Within rev-vdW-DF2, a 5-layer stack of MoS2 in AbA BcB CaC AbA BcB stacking (sites lettered from the bottom, anions in capitals) (remark: not checked against measurements) is found to have a spacing between the facing atomic planes of layers 1 and 2 (from the bottom) of 3.019 Å, a spacing between the facing atomic planes of layers 2 and 3 (from the bottom) of 3.018 Å, a spacing between the facing atomic planes of layers 3 and 4 (from the bottom) of 3.018 Å and a spacing between the facing atomic planes of layers 4 and 5 (from the bottom) of 3.019 Å.